HSE06 predicts that Mg(La) in rhombohedral Ca₂LaNbO₆ [R3] has a (+1/-1) defect level above the top of the valence band of 1.06 eV and a (+1/-1) defect level below the bottom of the conduction band of 4.26 eV.
r2SCAN with HSE06 band edges gives Liᵢ in t-ZrO₂ (remark: further charges may be stable) a (+1/0) defect level above the top of the valence band of 5.47 eV and a (+1/0) defect level below the bottom of the conduction band of 0.23 eV.